Calculated properties

According to DFT-LDA, full-Heusler MnFe2Si has an electronic DOS in a window of about ±0.2 eV centered on the Fermi energy of 1.035 states/eV per atom, a Fermi-surface average of v_F of 1.333 10⁵ m/s, a spin polarization near the Fermi level of 95.37 % and a largest local magnetic moment (spin contribution) of 2.274 μ_B.
At the r2SCAN meta-GGA level, Cd2SnSiAs4 (space group I-42m) (+2.4% uniaxial strain along [100]) shows an electronic DOS in a window of about ±0.2 eV centered on the Fermi energy of 0.051 states/eV per atom, a strain energy of 2.243 meV/atom and a tension-positive uniaxial stress of 1.176 GPa.
At the HISS level, tin selenide (Sn2Se) (space group P6_3/mmc, No. 194) (remark: doubtful) shows an electronic DOS in a window of about ±0.2 eV centered on the Fermi energy of 0.393 states/eV per atom.
According to DFT (PBEsol), ordered Hf0.5Zr0.5Rh2 (space group F-43m, No. 216) has an electronic DOS in a window of about ±0.2 eV centered on the Fermi energy of 1.015 states/eV per atom.
According to HSE06 hybrid DFT, yttrium aluminum carbide (Y2AlC) (space group R-3m, No. 166) has an electronic DOS in a window of about ±0.2 eV centered on the Fermi energy of 0.470 states/eV per atom and a Fermi-surface average of v_F of 3.592 10⁵ m/s.
According to r2SCAN meta-GGA, scandium copper phosphide (Sc6CuP2) (space group P-62m, No. 189) has an electronic DOS in a window of about ±0.2 eV centered on the Fermi energy of 0.610 states/eV per atom, a spin polarization near the Fermi level of 42.68 % and a largest local magnetic moment (spin contribution) of 0.651 μ_B.
At the r2SCAN+D3(BJ)+SOC level, WSn2S5Te (space group P3m1, No. 156) shows an electronic DOS in a window of about ±0.2 eV centered on the Fermi energy of 0.182 states/eV per atom.
According to AM05, Si3C (space group Pmn21) has an electronic DOS in a window of about ±0.2 eV centered on the Fermi energy of 0.151 states/eV per atom.
At the rSCAN level, intermetallic Y2MoAl3 (space group R-3m, No. 166) (lattice parameters set to Sc2MoAl3 values) shows an electronic DOS in a window of about ±0.2 eV centered on the Fermi energy of 0.662 states/eV per atom.
At the MS0 level, titanium tungsten germanide (TiWGe) (space group I4mm, No. 107) shows an electronic DOS in a window of about ±0.2 eV centered on the Fermi energy of 0.426 states/eV per atom and a Fermi-surface average of v_F of 3.432 10⁵ m/s.
According to optB88-vdW, TaSe2 (tantalum diselenide) (space group R-3m, No. 166) (under biaxial strain of +1% in the (0001) plane) has an electronic DOS in a window of about ±0.2 eV centered on the Fermi energy of 0.620 states/eV per atom, a Fermi-surface average of v_F of 4.373 10⁵ m/s, a strain energy of 2.266 meV/atom and a half-trace of the in-plane stress tensor (compression negative) of 1.431 GPa.
At the HISS+SOC level, platinum copper silver antimonide (PtCuAgSb) (space group F-43m, No. 216) shows an electronic DOS in a window of about ±0.2 eV centered on the Fermi energy of 0.229 states/eV per atom and a Fermi-surface average of v_F of 10.27 10⁵ m/s.